Calculated properties

formula & space group & case & method & remark & tantalum-181 hyperfine A-tensor principal value closest to zero [MHz] & tantalum-181 hyperfine A-tensor principal value of intermediate magnitude [MHz] & ¹⁸¹Ta A-tensor principal component with the largest absolute value [MHz] \\
\hline
monoclinic ZrO2 & P21/c & Mg on Zr's site next to Ta on Zr's site, charge -2, spin 1/2, about C1 symmetry, nucleus: Ta with 7 O at 2.00 to 2.25 Å, part of the defect and with the most spin & HSE06 & transition-metal guests' couplings missed their lab check; much of the isotropic part may be the PAW potential's error; the PAW potential made test molecules' isotropic parts too large; the orbital term is left out, and may be large; the isotropic part lacks core polarization; in a test radical the isotropic part was over 25% off the all-electron value & -297 & -421 & -550 \\